First-principles data

Q: What does DFT-r2SCAN give for Sn3CoCa in I4mm?
A: The bandgap calculated with spin–orbit coupling (SOC) is 0.00 eV.

Q: What does DFT-r2SCAN give for BiMg5La6 in Cmmm?
A: The bandgap calculated with spin–orbit coupling (SOC) is 0.00 eV.